amorphous In-Zn-O with In:Zn = 1:3, In atom (bonded to 5 O at 2.09 to 2.15 Å), sample 7, generated by quenching, no defect introduced
functional: LAK on r2SCAN geometries
remark: such values missed their lab check, which had only other elements; a learned potential made the glass
C_Q(¹¹⁵In): 189 MHz

In-Ga-Zn oxide (amorphous, 4:1:1 metal atomic ratio), In atom (bonded to 5 O; 2.66 Å from the defect) at an O vacancy (charge +2; the missing O was bonded to 4 In; nearest metals In at 2.0 Å, In at 2.6 Å, In at 2.6 Å, In at 2.7 Å and In at 3.6 Å)
functional: LAK on r2SCAN geometries
remark: such values missed their lab check, which had only other elements; a learned potential made the glass; includes a lasting rearrangement of the glass
C_Q(¹¹⁵In): 111 MHz